bixbyite In2O3 [Ia-3], Ir on In's site, charge +3, spin 3/2, on the In site with 6 O at a mean 2.18 Å, about S6 symmetry, nucleus: In with 6 O at 2.11 to 2.27 Å, 3.88 Å from the atom with the most spin, mean of 6 alike / hybrid DFT (HSE06) / e²Qq/h of ¹¹⁵In: -149 MHz / η_EFG: 0.42 / Voronoi spin population of the atom: 0.000 electrons / l = 0 projected spin population in the atom's PAW sphere: -0.001 electrons / d contribution to the site's PAW-sphere spin magnetisation: 0.001 electrons